Computed values

- orthorhombic Zr₃Sn intermetallic [Cmcm], (001) slab, slab thickness = 10.3 Å: DFT (r2SCAN) surface energy per unit area 1.56 J m-2
- (001)-oriented monoclinic tantalum molybdenum carbide Ta₂Mo₂C₃ surface [C2/m], slab thickness = 15.6 Å: DFT (PBEsol) surface energy per unit area 2.56 J m-2